DFT results

Compound; System; Theory; Remark; Result
unsupported 4-cation-layer HfO2 (-111) slab cleaved from the monoclinic P21/c phase; no adsorbates; one-shot HSE06 on r2SCAN+rVV10 orbitals and geometries; "not checked against measurements; the k-mesh can miss a band edge"; EA (bulk band edge, mean of both faces) 2.26 eV
(111)-cut slab of cubic ZrO2 (P-43m) with 5 cationic layers and vacuum on both sides; at +1.5% biaxial strain, bare, held to its symmetry; one-shot HSE06 on r2SCAN+rVV10 orbitals and geometries; "not checked against measurements; keeps its phase only while its symmetry is held; the k-mesh can miss a band edge"; "electron affinity (E_vac − bulk E_C), higher-E_vac face 2.45 eV; bulk-referenced electron affinity (lower-vacuum-level side) 2.36 eV"